fcc Ir(111)/Ir(111) interface with 12.1 × 10¹⁴ Si atoms/cm² between the two sides, listed from the bottom up, close-packed rows parallel, the two leads twinned; r²SCAN + Landauer transport (remark: this method missed its lab check on sharp joins of pure metals; an idealized interface); ASR (area-specific resistance) 0.990 fΩ m²; mean electron reflection probability 65.2 %; ballistic Landauer conductance per unit area 0.6591 ×10¹⁵ S/m²
F-decorated interface (11.3 F/nm²) between two (110)-oriented C11b MoSi2 crystals, listed from the bottom up, close-packed rows parallel; r²SCAN + Landauer transport (remark: this method missed its lab check on sharp joins of pure metals; an idealized interface; sensitive to the cell, as the crystal has few channels); ASR (area-specific resistance) 645 fΩ m²; mean electron reflection probability 98.6 %; ballistic Landauer conductance per unit area 0.001530 ×10¹⁵ S/m²